DFT results

Task: estimate the DFT-r2SCAN result for a single Pd ↔ Ti site swap in alpha-TiPd (charge: 0).
Answer: ΔE for site exchange of a nearby atom pair 1.00 eV

Task: estimate the DFT-HSE06 result for the H_i defect in monoclinic ZrO2 (space group No. 14).
Answer: (1-/1+) charge transition level above the VBM 4.00 eV and (1-/1+) charge transition level below the CBM 1.21 eV

Q: What does r²SCAN with HSE06 band edges give for the Hf_Na defect in Na2HfSi2O7 (space group No. 2) (on the 2i (0.26, 0.15, 0.51) site) (remark: further charges may be stable)?
A: The (2-/0) charge transition level above the VBM is 5.90 eV and the (2-/0) charge transition level below the CBM is 0.58 eV.

Task: estimate the DFT-HSE06 result for F on O's site next to P on Si's site in HfSiO4 (space group I41/amd) (remark: some electrons of F_O–P_Si(-6) may be the host's own; F_O–P_Si(-6) may not be converged; the host may rearrange around F_O–P_Si(-6)).
Answer: metastable (6-/5-) charge transition level above the VBM 6.14 eV and metastable (6-/5-) charge transition level below the CBM 1.10 eV

Task: estimate the r²SCAN+rVV10 with HSE06 band edges result for Se vacancy in Ge2TeSe (space group Pm) (in the growth that favours it most).
Answer: defect formation energy ΔH_D,q (q = +2, E_F = E_V) 2.36 eV, defect formation energy ΔH_D,q (q = +1, E_F = E_V) 2.28 eV and defect formation energy ΔH_D,q (q = 0, E_F = E_V) 1.97 eV

Task: estimate the r²SCAN with HSE06 band edges result for the Al_Ti defect in Sr2Ti3O8 (space group No. 12) (2a site at (0, 0, 0)) (remark: further charges may be stable).
Answer: (1-/1+) charge transition level above the VBM 1.17 eV and (1-/1+) charge transition level below the CBM 3.32 eV

Q: What does DFT-r2SCAN give for Si on Al's site next to interstitial H in zinc-blende AlAs (space group F-43m)?
A: The E_bind for Si_Al¹⁺ + H_i¹⁺ -> (Si_Al–H_i)²⁺ (energy released on pairing) is -0.35 eV and the E_bind for Si_Al¹⁺ + H_i¹⁻ -> (Si_Al–H_i)⁰ (energy released on pairing) is 0.68 eV.

Q: What does DFT-HSE06 give for the (010) surface of Ba2LaAlTe5 (space group Cmc21) (ending in Te over Te, from the bulk band edges)?
A: The electron affinity (EA) is 4.41 eV.